DFT results

Compound; Symmetry; Case; Theory; Energy relative to the unstrained cell [meV/atom]; Uniaxial stress, positive in tension [GPa]
tetragonal IrMn; P4/mmm, tetragonal; +1.5% [110] uniaxial strain; MACE-MPA-0 (machine-learned potential); 1.596; 2.428